Computed values

| Compound | Case | Functional | Remark | Result |
|---|---|---|---|---|
| Ir(211) slab with a CH3 adsorbate layer | in-plane cell area 1.09 nm² | RPBE//rev-vdW-DF2 | the surface itself rearranges; at best metastable in rev-vdW-DF2; a forced packing, past saturation | average chemisorption or physisorption energy per adsorbate at 13.7 per nm², negative if bound -0.73 eV |
| Ru(0001) slab with a CH3 adsorbate layer | in-plane cell area 1.02 nm² | r²SCAN+rVV10//rev-vdW-DF2 | - | average chemisorption or physisorption energy per adsorbate at 1.0 per nm², negative if bound -2.46 eV; average chemisorption or physisorption energy per adsorbate at 2.9 per nm², negative if bound -2.42 eV; average chemisorption or physisorption energy per adsorbate at 3.9 per nm², negative if bound -2.40 eV; average chemisorption or physisorption energy per adsorbate at 5.9 per nm², negative if bound -2.29 eV; average chemisorption or physisorption energy per adsorbate at 6.9 per nm², negative if bound -2.24 eV; average chemisorption or physisorption energy per adsorbate at 7.9 per nm², negative if bound -2.20 eV |